DFT results

- zinc-blende InAs (F-43m), Pt substituting for In, 1 in 16: SCAN+rVV10 (remark: doubtful: it includes the strain energy of another functional's geometry) substitution energy 1.4 eV
- Ni2In3 (P-3m1), Ti substituting for Ni, 1 in 12: HSE (remark: doubtful) substitution energy 1.3 eV
- rhombohedral Cd2Zn5S5Se2 (No. 160), Cl-on-S substitution (site 4 of 5), 1 out of 15: MACE-MPA-0 (machine-learned potential) substitution energy -0.1 eV
- rhombohedral potassium niobium oxide, Ta-on-K substitution, 1 out of 7: PET-OMat-S (machine-learned potential) substitution energy 2.4 eV
- monoclinic Co4Si5 (No. 11), Mn-on-Co substitution (site 2 of 4), 1 out of 16: GGA-PBEsol substitution energy 0.5 eV
- trigonal Ta2WMoC4 (No. 156), Hf-on-Ta substitution (site 1 of 2), 1 out of 8: DFT-LDA (remark: doubtful: it includes the strain energy of another functional's geometry) substitution energy 0.5 eV
- tetragonal Ba4SrAu2O8 (No. 139), Na-on-Ba substitution, 1 out of 12: GGA-PBEsol substitution energy 3.4 eV
- L12 AuCu3 (Pm-3m), Nb substituting for Cu, 1 in 24: PET-OMAD-S (machine-learned potential) substitution energy 0.7 eV
- tetragonal strontium lutetium oxide (SrLu2O4) (No. 141), Cl-on-O substitution, 1 out of 16: r²SCAN substitution energy 4.1 eV
- orthorhombic dibarium silicate (No. 62), Ca-on-Ba substitution (7-fold site), 1 out of 8: r²SCAN substitution energy 0.1 eV
- monoclinic TaWV2C4 (No. 10), Cr-on-W substitution, 1 out of 4: r²SCAN (remark: doubtful: the cells may be in different spin or electronic states, so their differences needn't come from the stated change) substitution energy -0.4 eV
- rhombohedral Ta2V3Ni (No. 166), Nb-on-Ta substitution, 1 out of 8: PET-OMat-S (machine-learned potential) substitution energy 0.2 eV
- orthorhombic Ru2CoAl3 (No. 69), Pt-on-Al substitution (next to 2 Co and 6 Ru), 1 out of 12: r2SCAN+rVV10+SOC (remark: doubtful) substitution energy 1.8 eV
- rhombohedral Zr3TaWC5 (No. 160), Hf-on-Zr substitution (site 3 of 3), 1 out of 12: r2SCAN+SOC (remark: doubtful: it includes the strain energy of another functional's geometry) substitution energy -0.5 eV
- monoclinic Sn3PtS7Se (No. 8), Sb-on-Sn substitution (next to 6 S), 1 out of 6: DFT-LDA (remark: doubtful: it includes the strain energy of another functional's geometry) substitution energy 1.1 eV
- monoclinic Ni3Bi2Se2 (No. 12), Pd-on-Ni substitution (site 1 of 3), 1 out of 12: SevenNet-0 (machine-learned potential) substitution energy -0.3 eV
- tetragonal NbAgGa2 (No. 123), Al-on-Ga substitution, 1 out of 16: HSE substitution energy -0.1 eV
- FeB (Cmcm), Bi substituting for Fe, 1 in 12: GGA-PBEsol (remark: doubtful: it relaxed to a cell whose proportions differ from the given one's by over 8%) substitution energy 7.6 eV
- hexagonal calcium sulphate (CaSO4) (No. 181), Y-on-Ca substitution, 1 out of 6: r2SCAN+rVV10 substitution energy 2.2 eV
- monoclinic Ag2FeGeSe4 (No. 6), Sb-on-Ge substitution, 1 out of 4: SOGGA (remark: doubtful: it includes the strain energy of another functional's geometry) substitution energy 0.6 eV
- Mg3HgZn2Te6 (P3m1), Ag substituting for Hg, 1 in 4: HSE (remark: doubtful: it includes the strain energy of another functional's geometry) substitution energy 0.7 eV
- monoclinic Ba2HfTe4 (No. 11), vanadium-on-Hf substitution, 1 out of 4: DFT-LDA (remark: doubtful: it includes the strain energy of another functional's geometry) substitution energy 1.8 eV
- orthorhombic Hf2PdZnGe2 (No. 26), Al-on-Zn substitution, 1 out of 4: MACE-MPA-0 (machine-learned potential) substitution energy -0.1 eV
- trigonal Ba3Ti2PbO9 (No. 164), F-on-O substitution (next to 2 Ti), 1 out of 18: r²SCAN (remark: doubtful: it includes the strain energy of another functional's geometry) substitution energy -1.1 eV